First-principles data

DFT (PBEsol) run on TaVS5 (space group P2/m), at 2 GPa finished: density of states N(E) averaged over approximately E_F ± 0.4 eV = 0.470 states/eV per atom
WC run on CuS (copper monosulfide) (space group No. 186) finished: density of states N(E) averaged over approximately E_F ± 0.2 eV = 0.804 states/eV per atom